DFT results

optB88-vdW//rev-vdW-DF2 run on splitting of chemisorbed HCN into adsorbed CH and a nitrogen adatom on Al-terminated NiAl(100) (remark: the same calculation in rev-vdW-DF2 missed its lab check) finished: activation energy (E_a) relative to the adsorbed reactant state = 1.32 eV, transition-state energy referenced to the vapor-phase reactant = -1.20 eV
r2SCAN+rVV10//rev-vdW-DF2 run on Hf(N(CH3)2)4(NH2)* → Hf(N(CH3)2)4* + NH2* on Hf/N-terminated HfN(100) (remark: the same calculation in rev-vdW-DF2 missed its lab check) finished: activation energy (E_a) relative to the adsorbed reactant state = 1.13 eV
RPBE//rev-vdW-DF2 run on loss of one H atom from adsorbed CH3CH2OH to the Ru(0001) surface, leaving CH3CH2O* and H*, at a CO precoverage of 9.8 per nm², 1.02 nm² cell (remark: the barrier may be too high, as the path starts above the reactants' lowest state; the reactant is unbound in this method, so this means little) finished: activation energy (E_a) relative to the adsorbed reactant state = 1.24 eV
rev-vdW-DF2 run on Al(CH3CH(CH2)CH3)3 → Al(CH3CH(CH2)CH3)2 + CH3CH(CH2)CH3 (all species adsorbed, RuAl(110), Al/Ru termination) (remark: this method missed its lab check) finished: activation energy (E_a) relative to the adsorbed reactant state = 0.17 eV, transition-state energy referenced to the vapor-phase reactant = -2.50 eV
optB88-vdW//rev-vdW-DF2 run on the reaction Ni(EtCp)2* → Ni(EtCp)* + (EtCp)* on Ni/Si-terminated NiSi(111) precovered with 2.6 Si per nm², 1.54 nm² cell (remark: the same calculation in rev-vdW-DF2 missed its lab check on clean surfaces' barriers; DFT didn't follow the whole path) finished: activation energy (E_a) relative to the adsorbed reactant state = 1.33 eV, transition-state energy referenced to the vapor-phase reactant = -0.59 eV
rev-vdW-DF2 run on surface reaction CH3C(CH2)CH3* → CH3C(CH2)CH2* + H* over η2-CuAl(001) (Al/Cu termination, b < c < a setting) (remark: this method missed its lab check) finished: activation energy (E_a) relative to the adsorbed reactant state = 1.24 eV, transition-state energy referenced to the vapor-phase reactant = 0.11 eV
RPBE//rev-vdW-DF2 run on the reaction SiHCl3* → SiHCl2* + Cl* on Si-terminated PtSi(011) (axes b < a < c) precovered with 3.8 CH3 per nm², 1.58 nm² cell (remark: the saddle is mainly another motion than the bond's breaking; the reactant is unbound in this method, so this means little) finished: activation energy (E_a) relative to the adsorbed reactant state = 0.76 eV
r2SCAN+rVV10//rev-vdW-DF2 run on reaction Mo((CH3)3CN)2(N(CH3)2)2* → Mo((CH3)3CN)2(CH3NCH2)(N(CH3)2)* + H* on Si-terminated Mo5Si3(110) (remark: the same calculation in rev-vdW-DF2 missed its lab check) finished: activation energy (E_a) relative to the adsorbed reactant state = 1.12 eV, transition-state energy referenced to the vapor-phase reactant = -1.49 eV
r2SCAN+rVV10//rev-vdW-DF2 run on the reaction Al(Me-amd)(C2H5)* → Al(C2H5)* + Me-amd* on Al-terminated Ni2Al3(10-11), Me-amd: N,N'-dimethylacetamidinate (remark: the same calculation in rev-vdW-DF2 missed its lab check; DFT didn't follow the whole path) finished: activation energy (E_a) relative to the adsorbed reactant state = 1.08 eV
optB88-vdW//rev-vdW-DF2 run on reaction Mo(PF3)* → Mo* + PF3* on Si-terminated hexagonal MoSi2(10-11) (remark: the same calculation in rev-vdW-DF2 missed its lab check; only an estimate, as no saddle converged) finished: activation energy (E_a) relative to the adsorbed reactant state = 1.11 eV
RPBE//rev-vdW-DF2 run on loss of one H atom from adsorbed (CH3)3CNH2 to the Mo(110) surface, leaving CH3C(CH2)(CH3)NH2* and H*, at a N(CH3)2 precoverage of 3.6 per nm², 1.12 nm² cell (remark: the layer rearranges into a higher form than its reference, and a lower one may exist; the reactant is unbound in this method, so this means little) finished: activation energy (E_a) relative to the adsorbed reactant state = 1.11 eV
RPBE//rev-vdW-DF2 run on *SiN(C(CH3)(NCH3))(CH3) dissociation to *Me-amd + *Si on Co(0001), Me-amd: N,N'-dimethylacetamidinate finished: activation energy (E_a) relative to the adsorbed reactant state = 0.77 eV
RPBE//rev-vdW-DF2 run on surface step SiH3CH3* → CH3* + SiH3* on Si-terminated C54-TiSi2(111) with a preadsorbed CH3CH(CH3)O coverage of 4.4 nm⁻², 1.36 nm² cell (remark: the surface itself rearranges; the layer rearranges into a lower form than its reference; an adsorbed state may be short-lived; the layer has a lower arrangement that the search missed; counts from the reactant's rearranged layer; the top may be too high, as its layer is in a higher form than the reactant's; the search may have missed a lower arrangement of the layer; the reactant is unbound in this method, so this means little) finished: activation energy (E_a) relative to the adsorbed reactant state = 2.52 eV
r2SCAN+rVV10//rev-vdW-DF2 run on formation of N(CH3)2* and NH2* from (CH3)2NNH2* on iridium (111) precovered with CH2CHCH2 at an areal density of 2.9 × 10¹⁴ cm⁻², 1.03 nm² cell (remark: the same calculation in rev-vdW-DF2 missed its lab check on clean surfaces' barriers; the layer rearranges into a higher form than its reference, and a lower one may exist) finished: activation energy (E_a) relative to the adsorbed reactant state = 0.27 eV, change in transition-state energy from the clean surface, with both energies relative to the gas = 0.80 eV
rev-vdW-DF2 run on reaction CNH2* → NH2* + C* on Al-terminated D023-ZrAl3(110) (remark: this method missed its lab check) finished: activation energy (E_a) relative to the adsorbed reactant state = 0.65 eV
r2SCAN+rVV10//rev-vdW-DF2 run on the reaction SiHCl3* → SiHCl2* + Cl* on Si-terminated CoSi2(111) precovered with 9.0 Cl per nm², 1.12 nm² cell (remark: the same calculation in rev-vdW-DF2 missed its lab check on clean surfaces' barriers; the surface itself rearranges; the barrier may be too high, as the path starts above the reactants' lowest state; the saddle has no imaginary mode on a rigid slab; may include a further rebuilding of the surface; the saddle is mainly another motion than the bond's breaking) finished: activation energy (E_a) relative to the adsorbed reactant state = 3.47 eV
RPBE//rev-vdW-DF2 run on reaction Ni(tmeda)Cl* → Ni(tmeda)* + Cl* on Si-terminated NiSi2(111), tmeda: tetramethylethylenediamine finished: activation energy (E_a) relative to the adsorbed reactant state = 0.16 eV
RPBE//rev-vdW-DF2 run on the reaction HCl* → Cl* + H* on Si-terminated NbSi2(10-12) precovered with 5.2 Cl per nm², 1.53 nm² cell finished: activation energy (E_a) relative to the adsorbed reactant state = 0.43 eV, reverse reaction barrier with respect to separately adsorbed products = 1.45 eV
rev-vdW-DF2 run on the reaction Rh(acac)3* → Rh(CH3C(O)CHC(CH2)O)(acac)2* + H* on Rh(211) precovered with 5.6 Al per nm², 1.78 nm² cell, acac: acetylacetonate (remark: this method missed its lab check on clean surfaces' barriers) finished: activation energy (E_a) relative to the adsorbed reactant state = 0.38 eV, transition-state energy referenced to the vapor-phase reactant = -2.57 eV, change in transition-state energy from the clean surface, with both energies relative to the gas = -0.16 eV
r2SCAN+rVV10//rev-vdW-DF2 run on the reaction Al(CH3CH(CH2)CH3)I* → Al(CH3CH(CH2)CH3)* + I* on Al/Cu-terminated θ-CuAl2(101) (remark: the same calculation in rev-vdW-DF2 missed its lab check) finished: activation energy (E_a) relative to the adsorbed reactant state = 0.19 eV
RPBE//rev-vdW-DF2 run on splitting of CCHCHCHC* into CHCHC* and CHC* on the scandium/silicon-terminated (010) face of ScSi (c the shortest axis, b the longest) (remark: a much lower path may exist) finished: activation energy (E_a) relative to the adsorbed reactant state = 1.71 eV
optB88-vdW//rev-vdW-DF2 run on the reaction Ru(Me-amd)2(CO)2* → Ru(Me-amd)(CO)2* + Me-amd* on Ru/Si-terminated CsCl-type RuSi(110), Me-amd: N,N'-dimethylacetamidinate (remark: the same calculation in rev-vdW-DF2 missed its lab check; the path may rise further; only an estimate, as no saddle converged) finished: activation energy (E_a) relative to the adsorbed reactant state = 0.44 eV, transition-state energy referenced to the vapor-phase reactant = -0.95 eV
optB88-vdW//rev-vdW-DF2 run on reaction Ta(NH3)Cp(CO)3* → TaCp(CO)3* + NH3* on N-terminated ε-TaN(10-11) (remark: the same calculation in rev-vdW-DF2 missed its lab check) finished: activation energy (E_a) relative to the adsorbed reactant state = 0.15 eV
RPBE//rev-vdW-DF2 run on SiH2Cl2* → SiH2Cl* + Cl* on the Si-terminated Mo3Si(110) surface with 3.7 N(CH3)2/nm² preadsorbed, 1.35 nm² cell (remark: the layer rearranges into a higher form than its reference, and a lower one may exist; the search may have missed a lower arrangement of the layer) finished: activation energy (E_a) relative to the adsorbed reactant state = 0.78 eV, reverse reaction barrier with respect to separately adsorbed products = 0.25 eV, transition-state energy referenced to the vapor-phase reactant = 0.53 eV, change in transition-state energy from the clean surface, with both energies relative to the gas = 0.95 eV
RPBE//rev-vdW-DF2 run on reaction CH3* → CH2* + H* on Si-terminated MnP-type RhSi(011) (axes b < a < c) precovered with 8.8 CH3 per nm², 1.58 nm² cell (remark: the layer rearranges into a lower form than its reference; the layer has a lower arrangement that the search missed; counts from the reactant's rearranged layer; the search may have missed a lower arrangement of the layer) finished: activation energy (E_a) relative to the adsorbed reactant state = 0.75 eV
optB88-vdW//rev-vdW-DF2 run on SiI2(ads) → SiI(ads) + I(ads) on TaSi2(10-12) (Si termination, Si precoverage 15.7 nm⁻²), 1.53 nm² cell (remark: the same calculation in rev-vdW-DF2 missed its lab check on clean surfaces' barriers; the surface itself rearranges; the layer rearranges into a lower form than its reference; the barrier may be too high, as the path starts above the reactants' lowest state; counts from the reactant's rearranged layer; the top may be too high, as its layer is in a higher form than the reactant's; the layer is metastable) finished: activation energy (E_a) relative to the adsorbed reactant state = 0.49 eV, reverse reaction barrier with respect to separately adsorbed products = 0.72 eV
rev-vdW-DF2 run on ring-opening reaction of cyclo[C(CH3)(O)CHCHCHCH]* to adsorbed CH3C(O)CHCHCHCH over Pt(111) (remark: this method missed its lab check) finished: activation energy (E_a) relative to the adsorbed reactant state = 0.84 eV
r2SCAN+rVV10//rev-vdW-DF2 run on Ti(C6H6)2(ads) → Ti(C6H6)(ads) + C6H6(ads) on mixed-terminated (Si/Ti) Ti5Si3(0001) (remark: the same calculation in rev-vdW-DF2 missed its lab check; run without spin, with rev-vdW-DF2's change with spin added) finished: activation energy (E_a) relative to the adsorbed reactant state = 0.72 eV, transition-state energy referenced to the vapor-phase reactant = -1.98 eV
RPBE//rev-vdW-DF2 run on reaction Al(CH3)2Cl* → Al(CH3)Cl* + CH3* on Al-terminated γ-TiAl(110) precovered with 8.8 CH3 per nm², 1.37 nm² cell (remark: the surface itself rearranges; the layer rearranges into a lower form than its reference; an adsorbed state may be short-lived; the layer has a lower arrangement that the search missed; the barrier may be too high, as the path starts above the reactants' lowest state; the saddle has no imaginary mode on a rigid slab; counts from the reactant's rearranged layer; the top may be too high, as its layer is in a higher form than the reactant's; the search may have missed a lower arrangement of the layer; may include a further rebuilding of the surface; the layer is metastable; DFT didn't follow the whole path; the reactant is unbound in this method, so this means little) finished: activation energy (E_a) relative to the adsorbed reactant state = 0.52 eV